formula & space group & case & method & remark & result \\
\hline
VCo3Ni3 & P63/m & - & LDA & doubtful: it includes the strain energy of another functional's geometry & formation enthalpy -0.1 eV/atom \\
Zr$_2$Hf$_3$Se$_{10}$ & - & tin-for-zirconium substitution ($\mathrm{Sn_{Zr}}$) in a sheet, substituted fraction x = 1/4 & HSEsol & - & E$_{vac}$ − E$_{VBM}$ 6.3 eV \\
Zn$_6$S$_2$Se$_3$Te & Cm & antimony-for-selenium substitution ($\mathrm{Sb_{Se}}$) (site 2 of 3), substituted fraction x = 1/9 & r²SCAN & - & unit-cell edge length a 13.31 Å; unit cell dimension b 3.978 Å; lattice constant c 11.42 Å; average of the 4 shortest interatomic distances from the doping site 2.545 Å; relative change in volume per atom 1.226 % \\
NiTeO$_4$ & P-1 & neutral oxygen self-interstitial ($\mathrm{O_{i}}$), 36-site supercell & r²SCAN & - & calculated largest spacing between adjacent energy levels near the Fermi level 1.043 eV; calculated highest occupied to lowest unoccupied eigenvalue gap 1.043 eV \\